Within r2SCAN+rVV10, CCTBA on a clean Ti(0001) surface (molecular adsorption, coverage 0.84 nm⁻²) (remark: partly dissociated, with a bond stretched by over 18%; may include a change of the slab's magnetic state; the slab's magnetism is unchecked; the slab's magnetism is probably much exaggerated; at best metastable, as a reacted form is lower in r2SCAN+rVV10) is found to have a shortest adsorbate–surface Co–Ti distance of 2.47 angstrom, a shortest adsorbate–surface C–Ti distance of 2.06 angstrom, a shortest adsorbate–surface O–Ti distance of 2.02 angstrom, a largest Δd(Co-C) on adsorption of 1.031 angstrom, a largest change in Co-Co bond length on adsorption of 0.347 angstrom and a largest Δd(C-O) on adsorption of 0.257 angstrom.